First-principles data

Q: What does r2SCAN give for intermetallic Ti2Au3Zn3 (#160) (remark: metallic, and in good metals electrons carry most of the heat)?
A: The B/G ratio is 5.35, the longitudinal sound velocity is 3.91 km s⁻¹, the transverse sound velocity is 1.51 km s⁻¹, the mean sound velocity vm is 1.71 km s⁻¹, the Debye temperature is 203 K and the minimum lattice thermal conductivity is 0.61 W/m·K.

Q: What does r2SCAN give for intermetallic CrRu2Ir (#123)?
A: The Bader partial charge averaged over Cr sites is 0.99 e, the Bader partial charge averaged over Ru sites is -0.11 e and the Bader partial charge averaged over Ir sites is -0.77 e.

Task: estimate the r²SCAN + SOC result for C19H16FN3O (#2).
Answer: valence-band spin splitting 0.00 meV, valence-band spin-splitting strength αv 0.00 eV Å, spin splitting ΔCB 0.00 meV and linear spin-splitting coefficient of the conduction band 0.00 eV Å

Q: What does r2SCAN give for rubidium lithium hafnium sulfide (RbLiHfS3) (#63)?
A: The bandgap pressure coefficient αP is -23.6 meV/GPa, the calculated derivative of the band gap with respect to ln V is 0.83 eV, the calculated change in the smallest direct energy gap per unit volumetric strain is 0.85 eV and the bulk modulus is 35.1 GPa.

Task: estimate the r2SCAN result for intermetallic Y5ScIn6 (#71).
Answer: minimum Sc–In interatomic distance 3.13 angstrom and minimum Y–In interatomic distance 3.19 angstrom

Task: estimate the HSE06 result for Na3Ir(NO2)6 (#166).
Answer: calculated VBM–CBM gap 4.42 eV

Q: What does r²SCAN+rVV10 give for Sb16S3 (R-3m)?
A: The bulk modulus K is 40 GPa.

Task: estimate the r2SCAN result for Sc2Ru5ZnB2 (P4/mbm).
Answer: ρ_calc 8.69 g cm⁻³

Q: What does r²SCAN+U+rVV10 give for potassium lead titanium bromide (KPb2TiBr8) (#2)?
A: The absolute value of the spin moment μS at the Ti site (SOC included) is 0.88 Bohr magnetons and the net spin moment with SOC is 1.00 μB per formula unit.

Q: What does r2SCAN give for intermetallic Ca2Pt3Cu (#194)?
A: The calculated band gap in the presence of spin-orbit coupling is 0.00 eV.

Task: estimate the r2SCAN result for intermetallic CaPd4Sn6 (#121).
Answer: real part of the dielectric function at 633 nm -3.8 and imaginary dielectric function ε2(633 nm) 19

Q: What does r2SCAN give for SrCo2GeAs (#107)?
A: The max. atomic-sphere spin moment ms is 1.01 Bohr magnetons and the energy of the lowest competing magnetic order relative to the lowest altermagnetic order is -79 meV per magnetic atom.

Task: estimate the r2SCAN result for intermetallic CaIn6Ga (#123).
Answer: D(EF) 0.40 per eV per atom

Q: What does r2SCAN give for intermetallic Y5Co2Al (#140)?
A: The max. atomic-sphere spin moment ms is 1.41 Bohr magnetons and the energy of the lowest competing magnetic order relative to the lowest altermagnetic order is -34 meV per magnetic atom.

Q: What does r²SCAN+rVV10 give for rubidium lithium niobium sulfide (Rb2LiNbS4) (#70)?
A: The hole mass along the a-axis is 1.3 m_0, the hole mass parallel to the c-axis is 1.8 m_0 and the mh* along b is 5.5 m_0.

Task: estimate the r²SCAN shifted to the HSE06 gap result for strontium calcium titanium oxide (Sr2CaTi3O9) (#123).
Answer: E_onset (direct absorption, α = 1/μm) 3.79 eV, calculated absorption onset energy minus bandgap 0.44 eV, E_onset (direct absorption, α = 10/μm) 4.11 eV, 589 nm absorption coefficient due to k-conserving transitions 0.00 per μm and limiting efficiency of a 0.5-micrometre-thick solar cell based on the direct absorption spectrum 0.2 %